DFT results

HfSiO4 (I41/amd), P on Si's site next to Ti on Hf's site, charge -3, spin 1, about C1 symmetry, nucleus: Si with 4 O at 1.65 to 1.74 Å and 1 P at 2.33 Å, 3.53 Å from the atom with the most spin by DD-PBE0 on HSE06 geometries (remark: the isotropic part lacks core polarization) → ²⁹Si a_iso -5.36 MHz, A_dip(²⁹Si) (A∥ = A_iso + 2A_dip) -0.37 MHz
sinoite (Si2N2O), Al-B pair (Al_Si–B_Si), charge +1, spin 3/2, about C1 symmetry, nucleus: Si with 1 O at 1.61 Å and 3 N at 1.69 to 1.78 Å, 1.78 Å from the atom with the most spin by r²SCAN on HSE06 geometries (remark: the isotropic part lacks core polarization) → ²⁹Si a_iso 10.4 MHz, A_dip(²⁹Si) (A∥ = A_iso + 2A_dip) -0.15 MHz